DFT results

## La2Al3Ge4 (Cmce, No. 64), r2SCAN-relaxed structure, a < c < b
LAK results
product ρλ of resistivity and mean free path (constant mean free path, along a): 17.5 ×10⁻¹⁶ Ω m²
product ρλ of resistivity and mean free path (constant mean free path, along b): 50.2 ×10⁻¹⁶ Ω m²
product ρλ of resistivity and mean free path (constant mean free path, along c): 33.7 ×10⁻¹⁶ Ω m²
product ρλ of resistivity and mean free path (constant mean free path, from the conductivity's mean over directions): 28.1 ×10⁻¹⁶ Ω m²

## D022 Al3Ta, Al3Ti-type structure
r2SCAN with spin–orbit coupling results
remark: not checked against measurements
product ρλ of resistivity and mean free path (constant mean free path, along a): 78.3 ×10⁻¹⁶ Ω m²
product ρλ of resistivity and mean free path (constant mean free path, along c): 73.1 ×10⁻¹⁶ Ω m²
product ρλ of resistivity and mean free path (constant mean free path, averaged over directions): 76.5 ×10⁻¹⁶ Ω m²